First-principles data

* Cs2AgBiCl6 double perovskite, at p = 4 GPa: PBEsol electron effective mass 0.37 m_e
* MgZnSe2 (space group P3m1), +1% biaxial strain in the (0001) plane: PBEsol+D3 electron effective mass 0.13 m_e